{"formula": "K₈Li₆Be₆GeF₃₀", "sg": "Pm3̄", "xc": "HSE", "calculated energy band gap [eV]": 8.5}
{"formula": "RbK₂Au₃Sb₂", "sg": "R3̄m", "xc": "r²SCAN+rVV10, averaged at 300 K", "average effective mass of holes [m₀]": 0.44}
{"formula": "KHgAu5S4", "sg": "P2/m", "xc": "r²SCAN", "density [g cm⁻³]": 6.66, "E_hull (compound itself excluded from the hull) [meV per atom]": 56, "E_coh [eV per atom]": 3.06}
{"formula": "La₂MgZrO₆", "sg": "P2₁/m", "xc": "PBE0", "Eg (PBE0) [eV]": 6.25}
{"formula": "CaCuSbAs", "sg": "P4/nmm", "xc": "GGA-PBEsol", "magnetic moment [Bohr magnetons per atom]": 0.0}
{"formula": "Zr₄IrCu", "sg": "I422", "xc": "r²SCAN", "density [g cm⁻³]": 8.83, "E_hull (compound itself excluded from the hull) [meV per atom]": 20, "E_coh [eV per atom]": 6.06, "total density of states (TDOS) at EF [per eV per atom]": 1.05}
{"formula": "CsRh₂As₂", "sg": "I4/mmm", "xc": "r²SCAN", "lowest principal value of ρe-ph at room temperature from the r2SCAN functional [μΩ cm]": 16.22}
{"formula": "Pt₂O₃F₂", "sg": "C2/m", "case": "temperature: 300", "xc": "Boltzmann equation in PET-MAD, on a structure that the potential relaxed and DFT didn't", "directionally averaged lattice contribution to the thermal conductivity at room temperature (MLFF + BTE) [W/(m K)]": 30.55, "MLIP-BTE lattice thermal conductivity κL in the best-conducting direction at room temperature [W/(m K)]": 71.71, "lowest directional lattice thermal conductivity at room temperature from the Boltzmann transport equation with a machine-learning interatomic potential [W/(m K)]": 6.95, "κL anisotropy (max/min) at room temperature from the phonon BTE with an ML potential": 10.32, "Tr(κL)/3 of the isotope-pure crystal at room temperature from the phonon Boltzmann equation with an ML interatomic potential [W/(m K)]": 30.94, "mean ratio of phonon linewidth to phonon frequency at room temperature from the Boltzmann equation with MLIP force constants [%]": 0.7}